Simulation summary

substitutional tungsten (W_Ga) with additional hydrogen near the a-Al₂O₃/a-InGa₃Zn₂O₈ heterointerface, 6.3 Å into the a-InGa₃Zn₂O₈ from interface 1 / TASK (remark: one site in one model; the glass itself may hold the carrier; includes a wider rearrangement of the stack; an unsure charge correction; the same calculation in HSE06 missed its lab check) / transition level above valence band of amorphous InGa3Zn2O8 (+4/+3): 1.84 eV
defect complex of an oxygen vacancy and an added sulfur atom near the a-HfO₂/a-InGa₃Zn₂O₈ heterointerface, 0.7 Å into the a-InGa₃Zn₂O₈ from interface 1 / hybrid DFT (HSE06) (remark: one site in one model; a metastable level; includes a wider rearrangement of the stack; this method missed its lab check) / transition level above valence band of amorphous InGa3Zn2O8 (+1/0): 1.52 eV